Calculated properties

Q: What does r2SCAN give for Ta2Si (space group I4/mcm)?
A: The DOS near EF (about ±0.2 eV) is 0.499 states/eV per atom.

Q: What does HSE06+D3(BJ) give for TaSn2S2Se4 (space group C2/m) (under +2.25% shear between [010] and [100])?
A: The DOS near EF (about ±0.2 eV) is 0.106 states/eV per atom.

Q: What does rev-vdW-DF2 give for Hf3B2N (space group P-3m1) (uniaxial strain ε = -2.4% along [0001])?
A: The DOS near EF (about ±0.2 eV) is 0.261 states/eV per atom.

Q: What does HSE06 give for Zr2CoAs2 (space group P63/mmc)?
A: The DOS near EF (about ±0.2 eV) is 0.155 states/eV per atom, the G_Hill is 83.03 GPa, the E_Hill is 209.7 GPa, the second-order elastic constant C11 is 262.7 GPa, the second-order elastic constant C12 is 113.1 GPa and the second-order elastic constant C13 is 102.3 GPa.

Task: estimate the HSE06 result for Sn4HgSeTe4 (space group I4mm) (under +3% shear between [110] and [001]).
Answer: DOS near EF (about ±0.2 eV) 0.221 states/eV per atom

Q: What does HISS give for D022 NbAl3 (space group I4/mmm) (under +2.25% shear between [100] and [001])?
A: The DOS near EF (about ±0.2 eV) is 0.113 states/eV per atom, the ΔE vs. the undeformed cell is 3.049 meV per atom and the τ is 2.785 GPa.

Q: What does PBEsol give for AmBr3 (space group P63/m) (remark: doubtful)?
A: The DOS near EF (about ±0.2 eV) is 1.815 states/eV per atom and the DOS spin polarization near EF is 100 %.

Q: What does PBEsol give for Ba2CoPO6 (space group Fm-3m) (at the lattice parameters of Sr2CoPO6)?
A: The DOS near EF (about ±0.2 eV) is 0.384 states/eV per atom, the DOS spin polarization near EF is -99.70 %, the G_Hill is 110.8 GPa, the E_Hill is 288.8 GPa, the second-order elastic constant C11 is 332.6 GPa and the second-order elastic constant C12 is 200.8 GPa.

Q: What does PBEsol give for YCo3Ni2 (space group P6/mmm) (magnetic moments in a 120° arrangement)?
A: The DOS near EF (about ±0.2 eV) is 1.775 states/eV per atom and the maximum site-projected spin moment is 0.046 μ_B.

Q: What does PBEsol give for VSe (space group P63/mmc) (+2% biaxial strain in the (0001) plane, other dimensions held) (remark: not the ground state)?
A: The DOS near EF (about ±0.2 eV) is 0.845 states/eV per atom, the average vF is 2.235 10⁵ m/s, the DOS spin polarization near EF is 53.30 %, the maximum site-projected spin moment is 1.951 μ_B, the ΔE vs. the undeformed cell is 6.575 meV per atom and the average in-plane stress (σxx + σyy)/2 (tensile > 0) is 3.433 GPa.

Q: What does SG4 give for A15 Mo3Al?
A: The DOS near EF (about ±0.2 eV) is 0.442 states/eV per atom.

Q: What does HSE06 give for Ti2PbN (space group R-3m)?
A: The DOS near EF (about ±0.2 eV) is 0.422 states/eV per atom and the average vF is 5.488 10⁵ m/s.

Task: estimate the PBEsol result for MoPd8 (space group I4/mmm) (+1.5% biaxial strain in the (001) plane) (remark: doubtful: the average over energy may be far from the value at the Fermi level itself, and can even change the other way).
Answer: DOS near EF (about ±0.2 eV) 0.873 states/eV per atom

Task: estimate the r2SCAN result for AgCu3 (space group C2/m) (under biaxial strain of +1.2% in the (001) plane).
Answer: DOS near EF (about ±0.2 eV) 0.291 states/eV per atom, average vF 10.46 10⁵ m/s, ΔE vs. the undeformed cell 1.238 meV per atom and average in-plane stress (σxx + σyy)/2 (tensile > 0) 1.233 GPa

Task: estimate the PBEsol result for Sr4AuZn3 (space group Pmm2).
Answer: DOS near EF (about ±0.2 eV) 0.771 states/eV per atom, G_Hill 12.47 GPa, E_Hill 32.86 GPa, Hill-averaged Poisson ratio 0.317, polycrystalline longitudinal sound velocity 2.990 km s⁻¹ and transverse elastic wave velocity in the polycrystal 1.546 km s⁻¹

Q: What does HSE06 give for NpOs2Si2 (space group I4/mmm)?
A: The DOS near EF (about ±0.2 eV) is 0.351 states/eV per atom, the DOS spin polarization near EF is 3.62 % and the maximum site-projected spin moment is 3.678 μ_B.

Q: What does PBEsol give for NbCo4Ge3 (space group I4/mmm)?
A: The DOS near EF (about ±0.2 eV) is 0.745 states/eV per atom, the DOS spin polarization near EF is 5.68 %, the G_Hill is 47.67 GPa, the E_Hill is 132.7 GPa, the second-order elastic constant C11 is 268.9 GPa and the second-order elastic constant C12 is 157.1 GPa.

Task: estimate the HSE06 result for SrRh2SiGe (space group P4/nmm) (remark: doubtful).
Answer: DOS near EF (about ±0.2 eV) 0.406 states/eV per atom

Task: estimate the N12 result for Nb2ZnAl3 (space group R-3m).
Answer: DOS near EF (about ±0.2 eV) 0.288 states/eV per atom

Task: estimate the rev-vdW-DF2 result for MnSe (space group P-3m1) (remark: not the ground state).
Answer: DOS near EF (about ±0.2 eV) 0.807 states/eV per atom, average vF 2.958 10⁵ m/s, DOS spin polarization near EF 24.25 %, G_Hill 9.64 GPa, E_Hill 26.36 GPa and second-order elastic constant C11 70.30 GPa

Task: estimate the WC result for MnGaGe (space group P4/nmm).
Answer: DOS near EF (about ±0.2 eV) 0.603 states/eV per atom, DOS spin polarization near EF -56.92 %, maximum site-projected spin moment 1.721 μ_B, magnetocrystalline anisotropy per atom (positive favours an easy axis over an easy plane) 0.094 meV per atom, E_MCA/V (easy axis positive) 1.034 MJ/m³ and atomic orbital magnetic moment (most magnetic element) 0.032 μ_B
Experiment gives MnGaGe (P4/nmm) an ordered moment of 1.66 μB (Cu2Sb type, for Mn, M(I) site).

Task: estimate the LDA result for BaYPt4 (space group F-43m).
Answer: DOS near EF (about ±0.2 eV) 0.725 states/eV per atom

Q: What does HSE06 give for BaAu3Ni2 (space group P6/mmm)?
A: The DOS near EF (about ±0.2 eV) is 0.301 states/eV per atom.

Q: What does HLE17 give for Cr5Ir (space group P4/mmm)?
A: The DOS near EF (about ±0.2 eV) is 0.999 states/eV per atom, the DOS spin polarization near EF is 35.66 % and the maximum site-projected spin moment is 3.875 μ_B.